Calculated properties

Compound, Case, Method, Remark, off-normal tilt of the molecular chains [degrees]
clean molybdenum (110) surface, "ordered monolayer of the phosphonic acid C6H6F9O3P (R-PO(OH)2 → RPO3H* + ½ H2, R = 1H,1H,2H,2H-perfluorohexyl), 1-molecule cell, 2.86 molecules/nm²", rev-vdW-DF2, this kind of calculation missed its lab check; such tilts were far too large, 48